Calculated properties

The (H_i + W_Hf) complex in ordered Hf0.5Zr0.5O2 [Pc] (polar orthorhombic phase, Hf and Zr in alternate (001) planes, charge +1, spin 1, about C1 symmetry, nucleus: Zr with 7 O at 2.03 to 2.27 Å, 3.37 Å from the atom with the most spin) was studied in r²SCAN on HSE06 geometries (remark: hardly checked against measurements for such a metal; the isotropic part lacks core polarization; in a test radical the isotropic part was over 25% off the all-electron value), where its anisotropic component (A∥ − A_iso)/2 of the ⁹¹Zr hyperfine tensor equals -0.29 MHz.
Within BEEF-vdW on rev-vdW-DF2 geometries, an ordered monolayer of the thiol C11H22S (R-SH → RS* + ½ H2, R = undec-10-enyl) on bare (0001)-oriented cobalt surface (3.81 molecules per nm², 1 per cell) (remark: not checked against measurements; uncertain by about 0.2 μB) is found to have an adsorption-induced change in the spin magnetic moment of the ferromagnetic slab of -0.5 μB per molecule.
Ag_Si in beta-Si3N4 (charge +1, spin 2, about Cs symmetry, nucleus: Si with 4 N at 1.69 to 1.74 Å, 3.6 Å from the atom with the most spin, mean of 2 alike) was studied in DD-PBE0 on HSE06 geometries (remark: the ground state is unsure), where its atomic spin population (Voronoi partitioning) equals 0.007 electrons.
The (S_Si + Bi_Si) complex in Si (net spin 0 μB at charge +1 and 1 μB at charge 0) was studied in r²SCAN (remark: it has rearranged away from the named sites; depends on the cell's size; such barriers missed their lab check, and real ones can be far lower), where its Marcus barrier height for electron trapping at the defect with charge +1 equals 0.02 eV.
Within rev-vdW-DF2 on r²SCAN+rVV10 geometries, the reaction Si-C + HCl → Si-Cl + H-C of one molecule with one Si-C bond in amorphous SiOCN with 11 at.% H (Si40O40N18C10H14 model) (at one 1.98 Å bond picked for a low product, with the attacked Si bonded to 2 O, 1 N and 1 C, and the leaving C to 2 H and 2 Si at angles of 97°, 109° and 140° to the bond) (remark: not checked against measurements; the glass is a bond-switching model) is found to have an E(pre-reaction complex) − E(empty glass) − E(free molecule) of -0.57 eV.
Os_Ti in antiferrodistortive SrTiO3 (net spin 2 μB at charge +2 and 3 μB at charge +1) was studied in HISS (remark: depends on the cell's size; may include a distortion of the host itself), where its mass-weighted lattice relaxation ΔQ between the +2 and +1 charge states equals 1.48 amu^½ Å and its maximum atomic displacement between charge states +2 and +1 equals 0.08 angstrom.
Within r²SCAN with HSE06 band edges, Ni_i in hexagonal GeO2 (remark: a lower state may be missing; a charge may not be stable; the carriers may be the host's own) is found to have a q_max (stable charge states) of 3 e.
Within r²SCAN, the 90 O atoms in non-crystalline In–Ga–Zn oxide with [In]:[Ga]:[Zn] = 2:1:3 (defect-free, quenched sample 4) (remark: not checked against measurements; a learned potential made the glass) is found to have an average initial-state O 1s binding energy shift of the 7 atoms coordinated by 1 In, 1 Ga and 1 Zn relative to the overall O average of -0.01 eV, an average initial-state O 1s binding energy shift of the 9 atoms coordinated by 1 In, 1 Ga and 2 Zn relative to the overall O average of 0.27 eV, an average initial-state O 1s binding energy shift of the 5 atoms bonded to 1 In and 2 Zn, relative to the average over all O atoms of -0.54 eV, an average initial-state O 1s binding energy shift of the 6 atoms bonded to 1 In and 3 Zn, relative to the average over all O atoms of -0.21 eV and a mean O 1s core-level binding-energy shift in the initial-state approximation for the 6 sites bonded to 4 Zn, with respect to the mean of all O sites of -0.12 eV.
the aqueous cleavage of the Si-Ge bond of SiH(GeH3)(OH)-GeH3 (a cluster model of SiGe) by F⁻ with NH4⁺ (3 further explicit waters, etchant at 1 mol/L, its parts already together, associative path) was studied in ωB97M-V/SMD//B3LYP-D4 (remark: this method missed its lab check), where its Eel(reactant complex) − Eel(separated reactants) equals -48.5 kJ/mol, its ΔE_elec of the first intermediate (adduct) vs. separated reactants equals -36.3 kJ/mol, its electronic energy of the second saddle point (Si-Ge breaking) relative to the separated-reactant asymptote equals -19.0 kJ/mol, its electronic energy of the second intermediate (bond cleaved, new group on the central atom) relative to the separated reactants equals -30.6 kJ/mol, its electronic energy of TS3 (H transfer) relative to the separated reactants equals -11.4 kJ/mol and its ΔEel(separated reactants → product complex) equals -107.6 kJ/mol.
the aqueous cleavage of the Hf-O bond of Hf(OH)3-OZr(OH)3 (a cluster model of doped or mixed HfO2) by HCl (3 further explicit waters, etchant at 1 mol/L, its parts already together, a path on which the metal first binds the new group) was studied in PBE0-D3(BJ)/SMD//B3LYP-D4 (remark: this method missed its lab check; the metal has fewer neighbors than in many solids, so may react far more easily than its film; the metal may hold too few waters; ωB97M-V's barriers on metals are below measured ones; forms with a further bridge, which can be much lower, were left out), where its overall free-energy barrier ΔG‡ (25 °C, largest climb from the reactants or any earlier minimum) equals 51.0 kJ/mol and its log10(k_Eyring/s⁻¹) per bond at 25 °C with 1 mol/L pre-associated etchant equals 3.9.
Within rev-vdW-DF2, O(ads) on Mo(321) predosed with O to 18.9 atoms per nm² (1.11 nm² cell) (remark: this method missed its lab check on clean surfaces; the surface itself rearranges; the layer rearranges into a higher form than its reference, and a lower one may exist; an adsorbed state may be short-lived; the layer has a lower arrangement that the search missed; may include a further rebuilding of the surface) is found to have an E_f (vs. H2O(g), H2(g)) of 0.40 eV and a ΔE_ads relative to the clean surface (positive = weaker adsorption) of 2.22 eV.
Sb_Ga in ordered Ga0.25Al0.75P [P-43m] (an ordered alloy) was studied in G₀W₀@r²SCAN + r²SCAN relaxation energies (remark: not converged with the cell's size; not checked against measurements), where its double donor level (2+/1+) above Ev equals 1.25 eV and its donor level (1+/0) above Ev equals 1.73 eV.